DFT results

Formula; Theory; Remark; 0 K thermochemical threshold energy [eV]
the gas-phase dissociative electron attachment e⁻ + NbF2Cl2 → NbFCl2⁻ + F; r²SCAN-D4//ωB97X-D3(BJ); not checked against measurements; 4.04
gas-phase ion-pair formation e⁻ + GaMe2(NEt2) → GaMe(NEt2)⁺ + CH3⁻ + e⁻; r²SCAN-D4//ωB97X-D3(BJ); not checked against measurements; 8.85
gas-phase ion-pair formation e⁻ + SiMe2F2 → SiMe2F⁺ + F⁻ + e⁻; PBE0-D3(BJ)//ωB97X-D3(BJ); not checked against measurements; 10.33
the gas-phase dissociative ionization e⁻ + TeCl(NCO) → TeCl⁺ + NCO + 2 e⁻; ωB97M-V//ωB97X-D3(BJ); not checked against measurements; 11.32
gas-phase dissociative ionization e⁻ + InMe2(NCO) → InMe(NCO)⁺ + CH3 + 2 e⁻; r²SCAN-D4//ωB97X-D3(BJ); not checked against measurements; 9.44
dissociative electron ionisation of an isolated VO2Cl molecule giving neutral VOCl, O⁺ and 2 outgoing electrons; PBE0-D3(BJ)//ωB97X-D3(BJ); not checked against measurements; 18.87
the gas-phase dissociative ionization e⁻ + BO → B + O⁺ + 2 e⁻; PBE0-D3(BJ)//ωB97X-D3(BJ); not checked against measurements; 22.16
dissociation of an isolated GeI2 molecule into GeI and I⁻ upon capture of a free electron; r²SCAN-D4//ωB97X-D3(BJ); not checked against measurements; -0.27